Computed values

gas-phase formation of SiH₂ClOOH and HCl from SiH₂Cl₂ and H₂O₂ by protonolysis by ωB97X-D3(BJ) → Si-O distance (new bond in the first product) 1.67 Å, Si-O Mayer bond order (new bond in the first product) 1.18, Hirshfeld charge on the Si in the first product 0.40 e, H-Cl distance (new bond in the second product) 1.28 Å, H-Cl Mayer bond order (new bond in the second product) 0.99
gaseous SiOBr⁻, singlet, anion of: bromooxosilicon by ωB97X-D3(BJ) → Si-O distance 1.538 Å, Si-Br distance 2.523 Å, Br-Si-O angle 108 degrees
Si-O scission intermediate (SiO₂ model cluster: Si(OH)₃-OSiH₃, etching species: OH⁻, solvent: water), 1 further explicit water, etchant at 1 mol/L, associative path; at this point: adduct by B3LYP-D4/C-PCM → Si-O distance (bond to the leaving group) 1.779 Å
second transition state in the aqueous cleavage of the Si-O bond of Si(OH)F2-OH by water, 3 further explicit waters, in pure water, associative path; at this point: Si-O breaks and 2 H transfers by B3LYP-D4/C-PCM → Si-O distance (bond to the leaving group) 1.804 Å, magnitude of the imaginary frequency 206 cm-1
first transition state in the aqueous cleavage of the Si-O bond of Si(OSiH3)F2-OSiH3 (a cluster model of SiO2) by HF2⁻ with NH4⁺, 3 further explicit waters, etchant at 1 mol/L, its parts already together, associative path; at this point: Si-F forms by B3LYP-D4/C-PCM → Si-O distance (bond to the leaving group) 1.612 Å, magnitude of the imaginary frequency 155 cm-1, Si-F distance (forming bond) 2.277 Å, angle between the forming bond and the bond to the leaving group 82 degrees
first transition state in the aqueous cleavage of the Si-O bond of Si(OH)F2-OSiH3 (a cluster model of SiO2) by water (helped by acetic acid), 3 further explicit waters, etchant at 1 mol/L, associative path; at this point: Si-O forms by B3LYP-D4/C-PCM → Si-O distance (bond to the leaving group) 1.616 Å, magnitude of the imaginary frequency 165 cm-1, Si-O distance (forming bond) 2.274 Å, angle between the forming bond and the bond to the leaving group 83 degrees
the second intermediate in the aqueous cleavage of the Si-O bond of SiF3-OSi(OH)3 (a cluster model of SiO2) by OH⁻ with N(CH3)4⁺, 3 further explicit waters, etchant at 1 mol/L, its parts already together, associative path; at this point: adduct by B3LYP-D4/C-PCM → Si-O distance (bond to the leaving group) 1.713 Å
first intermediate in the aqueous cleavage of the Si-O bond of SiF3-OSO2OH (a cluster model of SiO2 in sulfuric acid) by OH⁻, 3 further explicit waters, etchant at 1 mol/L, associative path; at this point: adduct by B3LYP-D4/C-PCM → Si-O distance (bond to the leaving group) 1.675 Å
reactant complex of the gas-phase reaction Si(CH3)3(NHSi(CH3)3) + HOSiH2OSiH2OH → Si(CH3)3(OSiH2OSiH2OH) + Si(CH3)3(NH2), singlet; path: proton relay through the neighboring OH; second reactant: a molecular model of a pair of neighbouring silanols; surface modeled: silica by ωB97X-D3(BJ) → Si-O distance (bond that the reaction forms) 3.99 Å, Si-O Mayer bond order (bond that the reaction forms) 0.00, H-N distance (bond that the reaction forms) 1.86 Å, H-N Mayer bond order (bond that the reaction forms) 0.11, H-O distance (bond that the reaction forms) 2.71 Å, H-O Mayer bond order (bond that the reaction forms) 0.00
intermediate in the aqueous cleavage of the Si-O bond of Si(OH)-O at a corner of the cage Si4O6, whose other corners bear H (a cluster model of SiO2) by HF with H3O⁺, 3 further explicit waters, etchant at 1 mol/L, its parts already together, associative path; at this point: adduct by B3LYP-D4/C-PCM → Si-O distance (bond to the leaving group) 1.689 Å, Si-F distance (new bond) 1.711 Å, angle between the new bond and the bond to the leaving group 90 degrees
first intermediate in the aqueous cleavage of the Si-O bond of Si(CH3)2(OH)-OSiH3 (a cluster model of a low-k organosilicate) by HF, 3 further explicit waters, etchant at 1 mol/L, associative path; at this point: adduct by B3LYP-D4/C-PCM → Si-O distance (bond to the leaving group) 1.792 Å, Si-F distance (new bond) 1.769 Å, angle between the new bond and the bond to the leaving group 166 degrees
the first transition state in the aqueous cleavage of the Si-O bond of Si(OSiH3)F2-OSiH3 (a cluster model of SiO2) by HF2⁻, 3 further explicit waters, etchant at 1 mol/L, associative path; at this point: Si-F forms by B3LYP-D4/C-PCM → Si-O distance (bond to the leaving group) 1.613 Å, magnitude of the imaginary frequency 149 cm-1, Si-F distance (forming bond) 2.226 Å, angle between the forming bond and the bond to the leaving group 82 degrees
the first intermediate in the aqueous cleavage of the Si-O bond of Si(OH)2F-OSiH3 (a cluster model of SiO2) by H2O2 (keeping its O-O bond), 3 further explicit waters, etchant at 1 mol/L, associative path; at this point: adduct by B3LYP-D4/C-PCM → Si-O distance (bond to the leaving group) 1.665 Å
the intermediate in the aqueous cleavage of the Si-O bond of Si(OSiH3)2(CH3)-OSiH3 (a cluster model of a low-k organosilicate) by H2F3⁻, 3 further explicit waters, etchant at 1 mol/L, associative path; at this point: adduct by B3LYP-D4/C-PCM → Si-O distance (bond to the leaving group) 1.819 Å, Si-F distance (new bond) 1.780 Å, angle between the new bond and the bond to the leaving group 174 degrees
first-formed intermediate in the aqueous reaction of OH⁻ with the SiO₂ model cluster SiF₃-OSiH₃ that breaks the silicon–oxygen bond, 3 further explicit waters, etchant at 1 mol/L, associative path; at this point: adduct by B3LYP-D4/C-PCM → Si-O distance (bond to the leaving group) 1.681 Å
the transition state in the aqueous cleavage of the Si-O bond of Si(CH3)3-OSi(CH3)3 by acid hydrolysis with H3O⁺, 3 further explicit waters, etchant at 1 mol/L, direct path with no adduct; at this point: Si-O forms and Si-O breaks by B3LYP-D4/C-PCM (remark: a structure keeps a stray imaginary mode) → Si-O distance (bond to the leaving group) 1.859 Å, magnitude of the imaginary frequency 79 cm-1, Si-O distance (forming bond) 2.454 Å, angle between the forming bond and the bond to the leaving group 178 degrees
the first transition state in the aqueous cleavage of the Si-O bond of Si(OSiH3)(OH)2-OSiH3 (a cluster model of SiO2) by HF, 2 further explicit waters, etchant at 1 mol/L, associative path; at this point: Si-F forms and 2 H transfers by B3LYP-D4/C-PCM → Si-O distance (bond to the leaving group) 1.643 Å, magnitude of the imaginary frequency 179 cm-1, Si-F distance (forming bond) 2.108 Å, angle between the forming bond and the bond to the leaving group 83 degrees
gas-phase reaction Si(CH3)3(OCH3) + SiF(OH)(OSiH3)2 → Si(CH3)3(OSiF(OSiH3)2) + CH3OH, second reactant: a molecular model of a silanol beside a fluoride; surface modeled: silica by ωB97X-D3(BJ) → Si-O distance (new bond in the first product) 1.67 Å, Si-O Mayer bond order (new bond in the first product) 1.02, Hirshfeld charge on the Si at the reaction site in the first product 0.46 e, H-O distance (new bond in the second product) 0.96 Å, H-O Mayer bond order (new bond in the second product) 0.98
[CH₃CH₂OH···SiCl(OSiH₃)₃]‡ transition state on the gas-phase pathway to HCl + Si(OSiH₃)₃(OCH₂CH₃), singlet path; second reactant: a molecular model of a chloride; surface modeled: silica by ωB97X-D3(BJ) → Si-O distance (forming bond) 1.90 Å, Si-O Mayer bond order (forming bond) 0.66
second intermediate in the aqueous cleavage of the Si-O bond of SiF3-OB(OH)3⁻ (a cluster model of borosilicate glass) by HF, 3 further explicit waters, etchant at 1 mol/L, associative path; at this point: adduct by B3LYP-D4/C-PCM → Si-O distance (bond to the leaving group) 1.696 Å
second transition state in the aqueous cleavage of the Si-O bond of Si(OSiH3)2(SiH3)-OSiH3 (a cluster model of silicon's native oxide) by HF with H3O⁺, 3 further explicit waters, etchant at 1 mol/L, its parts already together, associative path; at this point: Si-O breaks by B3LYP-D4/C-PCM → Si-O distance (bond to the leaving group) 2.242 Å, magnitude of the imaginary frequency 63 cm-1
first transition state in the aqueous cleavage of the Si-O bond of Si(OSiH3)2(NH2)-OSiH3 (a cluster model of silicon oxynitride) by HF with H3O⁺, 3 further explicit waters, etchant at 1 mol/L, its parts already together, associative path; at this point: Si-F forms and 2 H transfers by B3LYP-D4/C-PCM → Si-O distance (bond to the leaving group) 1.607 Å, magnitude of the imaginary frequency 209 cm-1, Si-F distance (forming bond) 2.356 Å, angle between the forming bond and the bond to the leaving group 82 degrees
pre-reaction complex of the gas-phase reaction Si(CH₃)₃(OCH₃) + SiF(OH)(OSiH₃)₂ → Si(CH₃)₃(OSiF(OSiH₃)₂) + CH₃OH, singlet; second reactant: a molecular model of a silanol beside a fluoride; surface modeled: silica by ωB97X-D3(BJ) → Si-O distance (bond that the reaction breaks) 1.68 Å, Si-O Mayer bond order (bond that the reaction breaks) 0.98, H-O distance (bond that the reaction breaks) 0.98 Å, H-O Mayer bond order (bond that the reaction breaks) 0.90, Si-O distance (bond that the reaction forms) 3.78 Å, Si-O Mayer bond order (bond that the reaction forms) 0.00
gas-phase reaction Si(CH3)3(NHSi(CH3)3) + Si(OH)(CH3)(OSiH3)2 → Si(CH3)(OSiH3)2(OSi(CH3)3) + Si(CH3)3(NH2), second reactant: a molecular model of a silanol beside a methyl; surface modeled: a low-k organosilicate by ωB97X-D3(BJ) → Si-O distance (new bond in the first product) 1.66 Å, Si-O Mayer bond order (new bond in the first product) 1.05, Hirshfeld charge on the Si at the reaction site in the first product 0.46 e, H-N distance (new bond in the second product) 1.01 Å, H-N Mayer bond order (new bond in the second product) 0.95
the first transition state in the aqueous cleavage of the Si-O bond of Si(OSiH3)(OH)2-OSiH3 (a cluster model of SiO2) by acetic acid, 3 further explicit waters, etchant at 1 mol/L, associative path; at this point: Si-O forms by B3LYP-D4/C-PCM → Si-O distance (bond to the leaving group) 1.635 Å, magnitude of the imaginary frequency 102 cm-1, Si-O distance (forming bond) 2.271 Å, angle between the forming bond and the bond to the leaving group 82 degrees
TS2 (Si–O hydrolysis by H2O, SiO₂ model cluster Si(OH)₃-OSi(OH)F₂, aqueous phase), 3 further explicit waters, in pure water, associative path; at this point: Si-O breaks and H transfer by B3LYP-D4/C-PCM → Si-O distance (bond to the leaving group) 2.040 Å, magnitude of the imaginary frequency 528 cm-1
second intermediate in the aqueous cleavage of the Si-O bond of Si(OH)3-OH by HF with HCl, 3 further explicit waters, etchant at 1 mol/L, its parts already together, associative path; at this point: adduct by B3LYP-D4/C-PCM → Si-O distance (bond to the leaving group) 1.660 Å, Si-F distance (new bond) 1.702 Å, angle between the new bond and the bond to the leaving group 94 degrees
first transition state (TS1) in the aqueous reaction of H2O with SiF₃-OSi(OH)₃ (SiO₂ model cluster, Si-O bond cleavage), 3 further explicit waters, in pure water, associative path; at this point: Si-O forms by B3LYP-D4/C-PCM → Si-O distance (bond to the leaving group) 1.593 Å, magnitude of the imaginary frequency 162 cm-1, Si-O distance (forming bond) 2.227 Å, angle between the forming bond and the bond to the leaving group 84 degrees
the first intermediate in the aqueous cleavage of the Si-O bond of Si(OH)2-O in the ring Si(OH)2O(SiH2O) (a cluster model of strained SiO2) by OH⁻, 3 further explicit waters, etchant at 1 mol/L, associative path; at this point: adduct by B3LYP-D4/C-PCM → Si-O distance (bond to the leaving group) 1.832 Å
first transition state in the aqueous cleavage of the Si-O bond of SiF3-OGe(OH)3 (a cluster model of SiGe's oxide) by HF with H3O⁺, 3 further explicit waters, etchant at 1 mol/L, its parts already together, associative path; at this point: Si-F forms and H transfer by B3LYP-D4/C-PCM → Si-O distance (bond to the leaving group) 1.597 Å, magnitude of the imaginary frequency 93 cm-1, Si-F distance (forming bond) 2.373 Å, angle between the forming bond and the bond to the leaving group 82 degrees
the transition state of the gas-phase ligand exchange Ir(acac)(CO)2 + SiH2Cl2 → IrCl(CO)2 + SiH2ClOC(CH3)(CHC(CH3)(O)), singlet path, step 2 of 2; acac: acetylacetonate by ωB97X-D3(BJ) → Si-O distance (bond that the reaction forms) 1.79 Å, Si-O Mayer bond order (bond that the reaction forms) 0.69
reactant complex of the gas-phase reaction CH3C(O)OH + SiF(OSiH3)3 → HF + Si(OSiH3)3(OC(O)(CH3)), singlet; second reactant: a molecular model of a fluoride; surface modeled: silica by ωB97X-D3(BJ) → Si-O distance (bond that the reaction forms) 3.14 Å, Si-O Mayer bond order (bond that the reaction forms) 0.04